{"compound": "dissociation of adsorbed HCOOH into HCOO* and H* on Ru(101̄5) bearing 2.2 trimethylenemethane per nm²", "system": "1.35 nm² cell, tmm: trimethylenemethane", "method": "optB88-vdW//rev-vdW-DF2", "remark": "the same calculation in rev-vdW-DF2 missed its lab check on clean surfaces' barriers; the layer has a lower arrangement that the search missed; the barrier may be too high, as the path starts above the reactants' lowest state; counts from the reactant's rearranged layer; the top may be too high, as its layer is in a higher form than the reactant's; the search may have missed a lower arrangement of the layer", "TS energy shift, covered minus clean surface, gas-referenced [eV]": 0.21}